Calculated properties

SrPdAgGe2 (space group I-4m2), (001) surface, ending in half a plane of Sr over Ge by r2SCAN -> surface energy 1.1 J/m2
NiPt3Si4 (space group P21/m), (10-1) surface, ending in PtSi over Ni by r2SCAN -> surface energy 1.6 J/m2
La₅Pt₂ (110) surface (space group C2/c, #15), La-terminated, with LaPt beneath by r2SCAN -> surface energy 0.9 J/m2
bcc Fe (space group Im-3m), (110) surface, ending in Fe over Fe by r2SCAN -> surface energy 2.5 J/m2; vs expt.: Fe (Im-3m): mean surface energy = 1.95 J/m² (in ultra high vacuum or helium)
HfIr3 (space group Pm-3m), (111) surface, ending in HfIr3 over HfIr3 by r2SCAN -> surface energy 2.7 J/m2
Ca₂Co₆P₅ (101) surface (space group I4/mmm, #139), Co-terminated, with P, P, Co and Ca beneath by r2SCAN -> surface energy 1.7 J/m2
Cs₃SbO₃ (100) surface (space group P2₁3, #198), terminated by 2 Cs, with O beneath by r2SCAN+rVV10 -> surface energy 0.4 J/m2
NaMoSbO5 (space group P21/c), (110) surface, ending in O over O, O, Mo and MoSbO by r2SCAN -> surface energy 0.4 J/m2
AgCrP₂S₆ (100) surface (space group P2/c, #13), S-terminated, with 2 S beneath by r2SCAN+rVV10 -> surface energy 0.1 J/m2
CaB₂C₂ (101) surface (space group I4/mcm, #140), B-terminated, with C beneath by r2SCAN -> surface energy 1.5 J/m2
Co₃GaAl₂ (100) surface (space group P4/mmm, #123), terminated by a half layer of GaAl₂, with 3 Co beneath by r2SCAN -> surface energy 2.7 J/m2
KMnF4·H2O (space group C2/c), (10-1) surface, ending in H over HO by r2SCAN+U -> surface energy 0.2 J/m2